Calculated properties

When Tc3CO (P-3m1, #164) is calculated with PBEsol, the density is 9.09 g/cm³, the energy above competing phases is 5 meV/atom and the states at Fermi level is 0.21 per eV per atom.

When SrMg2Rh2 (I4/mmm) is calculated with r²SCAN, the calculated band gap is 0.00 eV.

When the lead protactinium oxide PbPa2O6 (P-31m, #162) is calculated with r2SCAN+rVV10, the bulk modulus is 91 GPa.

When hydrogen at an interstitial site in TiNbCuZnGa4 (P4/mmm, #123) is calculated with r²SCAN, the binding energy of one added H atom is -0.87 eV, the volume that one added H atom takes up is 3.5 Å³ and the change of the cell's net moment with one H atom added is 0.00 μB.

We ran r2SCAN+rVV10 on Bi2OSe2 (P4/nmm, #129) and found that its bulk modulus is 65 GPa.

When the (112) facet of barium mercury selenide BaHgSe2 (I4/mcm, #140) is calculated with the study of adsorption in HSE06+D4 (starting from r2SCAN+rVV10's structures), the adsorption energy of O by HSE06+D4 is 1.69 eV, the adsorption energy of S by HSE06+D4 is 0.45 eV and the adsorption energy of O less that of S by HSE06+D4 is 1.24 eV.

When HgCdTeSe (R3m, #160) is calculated with r2SCAN+rVV10, the shear modulus is 13 GPa and the Young's modulus is 36 GPa.

When the calcium niobium oxide Ca7Nb2O12 (R32, #155) is calculated with MS2, the formation energy is -3.01 eV per atom.

We ran r²SCAN on Ni43Au14Al2 (P-3) and found that its density is 12.09 g/cm³, its energy above competing phases is 75 meV/atom, its cohesive energy is 4.31 eV/atom and its states at Fermi level is 0.89 per eV per atom.

We ran r²SCAN on Y2Pd6B (P4/mmm) and found that its magnetic moment is 0.00 μB per atom.

We ran r2SCAN+rVV10 on NiAs-type MgSe(10-11) and found that its surface energy is 0.80 J/m².

When Zn16SiTe15 (I-43m, #217) is calculated with r2SCANh, the density is 5.54 g/cm³ and the energy above competing phases is 86 meV/atom.

When NaAgGeF6 (P321, #150) is calculated with HSE06, the calculated least direct gap is 4.77 eV, the calculated band gap with spin-orbit coupling is 4.65 eV, the density is 3.93 g/cm³ and the energy above competing phases is -5 meV/atom.

When the (110) facet of calcium tin telluride CaSnTe2 (P4/mmm, #123) is calculated with r2SCAN+rVV10, the ionization energy is 4.05 eV.

We ran r²SCAN on the platinum lead telluride Pt3Pb2Te2 (R-3m, #166) and found that its density is 12.44 g/cm³, its cohesive energy is 4.16 eV/atom and its states at Fermi level is 0.42 per eV per atom.

We ran DD-r2SCANH on Sm2Zr2O5SeS (I4mm, #107) (remark: 4f levels left out) and found that its excess of the least direct gap over the band gap by DD-r2SCANH is 0.00 eV.

When the gadolinium yttrium oxide Gd3Y5O12 (P1, #1) is calculated with r²SCAN, the volume is 15.2 Å³ per atom.

When CaB2O4-I is calculated with DD-r2SCANH, the excess of the least direct gap over the band gap by DD-r2SCANH is 0.11 eV.

When In2Ga3Sb3As2 (Imm2, #44) is calculated with r2SCAN+rVV10, the calculated least direct gap is 0.30 eV.

When the barium calcium oxide BaCaO2 (Pnma, #62) is calculated with r2SCAN+rVV10, the bulk modulus is 87 GPa.

When the (211) facet of palladium boride Pd3B2 (Ia-3, #206) is calculated with r²SCAN, the surface energy is 1.28 J/m².

We ran HSE06 on V2Mo2O11 (Cc) and found that its calculated least direct gap is 2.46 eV.

When Y2SeS2 (Pnma, #62) is calculated with HSE06+D3, the magnetic moment is 0.00 μB per atom.

We ran r²SCAN on BeAl2Si34C36 (Cm, #8) (spin polarization neglected) and found that its cohesive energy is 6.32 eV/atom.

We ran the RPA on formation and cohesion (on r2SCAN's orbitals) on the tantalum nickel telluride TaNi6Te2 (I4mm, #107) and found that its formation energy by the RPA is -0.21 eV per atom and its cohesive energy by the RPA is 4.43 eV per atom.

We ran r²SCAN on the copper mercury silicide Cu5Hg4Si (Cmmm, #65) and found that its formation energy is 0.08 eV per atom.

When perovskite YGaO3 (Pnma, #62) is calculated with evGW0 from r2SCAN, the least direct gap by evGW0 is 6.67 eV.

When NbW8Cd intermetallic (C2/m, #12) is calculated with r²SCAN, the volume is 16.5 Å³ per atom.

When Ru2TiAl (P4/mmm) is calculated with r²SCAN, the volume is 13.8 Å³ per atom.

When the scandium tantalum carbide Sc4Ta2C5 (C2/m, #12) is calculated with r²SCAN, the formation energy is -0.79 eV per atom.

When Ca4La4IrPd31Al8(100) (Pmmm, #47) is calculated with r²SCAN, the surface energy is 1.31 J/m².

We ran r²SCAN on the (212) facet of cobalt aluminum germanide CoAlGe (Pnma, #62) (spin polarization neglected) and found that its work function is 4.57 eV.